Computed values

According to r2SCAN+D3(BJ)-ATM+SOC, Zr2AlC [Cmcm] has a theoretical VBM–CBM gap of 0.00 eV.
According to DFT-r2SCAN, NaLiWO4 [R3] has a mean clamped-ion dielectric constant of 2.466, a static refractive index n(0) averaged over directions of 1.570 and a refractive index difference n_e − n_o of 0.004.
At the DFT-PBEsol level, Se_Bi in tristrontium dibismuthide [R-3c] (1 of 12 replaced) (remark: doubtful: the moment doesn't fit the electron count, so bands are partly filled on this k-mesh) shows a M_tot per cell of 0.778 μB and a highest spin moment of any atom of 0.029 μB.
According to optB88-vdW, a neutral Hf interstitial in Hf4SSe7 [Pm] (24-atom cell, from the pure elements) (remark: doubtful: it includes the strain energy of another functional's geometry) has a formation enthalpy of -0.77 eV.
At the DFT (LDA) level, Cd_Al (site 1 of 3) in AgAl5 [P4/mmm] (1 of 20 replaced) shows an average DOS within approximately ±0.4 eV of the Fermi level of 0.388 states/eV per atom.
At the PET-OMat-S (machine-learned potential) level, the Y3Pt2PdIn2Sn (010) surface [Amm2] (film thickness 19.9 Å) shows a surface energy per unit area of 1.26 J/m2.
At the DFT-r2SCAN level, the SrLa4Se5 (110) surface [I4/mmm] (film thickness 12.1 Å) shows a mean NN distance of 3.009 Å, a geometric slab thickness excluding atomic radii of 9.617 Å and a shortest interatomic distance of 2.934 Å.
According to DFT-PBEsol, W_Pu in PuRuB4 [Cmmm] (1 of 4 replaced) (remark: not the ground state) has a cell parameter a of 7.258 Å, a b of 9.299 Å, a unit-cell edge length c of 3.406 Å, an average bond length at the dopant site (18 nearest neighbors) of 2.707 Å and a ΔV/V (per-atom volumes) of -3.406 %.
At the DFT-HSE06 level, NbVMo2B4 [Amm2] (remark: doubtful: it includes the strain energy of another functional's geometry) shows a heat of formation of -0.75 eV per atom.
At the DFT-r2SCAN level, SrCO3 [R32] (remark: doubtful) shows a direction-averaged hole mass m_h (harmonic mean) of 2.783 m₀.
At the HSE12 level, V_Ga⁰ (13-fold site) in LaRh2NiGa4 [R-3m] (32-atom simulation cell) shows an average DOS within approximately ±0.4 eV of the Fermi level of 0.291 states/eV per atom.
At the DFT-HSE06 level, the Ta2W3 (101) surface [P4/mmm] (film thickness 12.5 Å) shows a theoretical VBM–CBM gap of 0.00 eV.